First-principles data

When CdCu2S3SeSi (No. 8) is calculated with HSE06 hybrid DFT, the electron effective mass is 0.20 m_e. When TiMoZn4 (F-43m) is calculated with SevenNet-0 (machine-learned potential), the isotropic shear modulus μ (Hill approximation) is 44.76 GPa, the VRH-averaged elastic modulus E is 120.5 GPa, the elastic tensor component C11 is 183.6 GPa, the elastic tensor component C12 is 103.9 GPa, the elastic tensor component C44 is 48.34 GPa and the νH is 0.346. We ran HSE06 hybrid DFT on Se4Sn3Sr (No. 65) (fixed CaSn3Se4 cell) and found that its theoretical electronic band gap is 0.00 eV. When NbPd2 (No. 69) is calculated with r2SCAN meta-GGA, the mean atomic volume is 15.9 A^3/atom. We ran DFT-LDA on 1T-silicon ditelluride (No. 164) ((0001) biaxial strain, ε = -1.2%) and found that its mean atomic volume is 25.4 A^3/atom. When Ba2Br2CN2 (No. 12) ((001) biaxial strain, ε = -0.5%) is calculated with r²SCAN+D4, the lowest zone-centre optic mode frequency (negative when imaginary) is 61.80 1/cm, the average ε∞ is 3.209 and the direction-averaged n(0) is 1.791. We ran DFT (PBEsol) on Hg2SnGeAs4 (I-4) and found that its mean atomic volume is 26.6 A^3/atom. When Ca3Zn2Ga (P4/mmm) (-0.5% biaxial strain in the (100) plane) is calculated with r2SCAN meta-GGA, the mean atomic volume is 24.2 A^3/atom. When TaN (tantalum nitride) (No. 109) (+2.4% biaxial strain parallel to (001), zero out-of-plane strain) is calculated with GW (G0W0@HSE06), the theoretical smallest direct gap is 1.182 eV. We ran DFT (PBEsol) on AgCuHgS4Sn (No. 82) and found that its ΔHf is -0.30 eV per atom. We ran r2SCAN meta-GGA on Cd2Ni3Si (No. 166) (remark: without LO-TO splitting) and found that its highest optical phonon frequency at Γ is 389 1/cm. We ran r2SCAN meta-GGA on CdMg2Se4Zn (No. 115) ((110) biaxial strain, ε = -1%) and found that its mean atomic volume is 25.8 A^3/atom.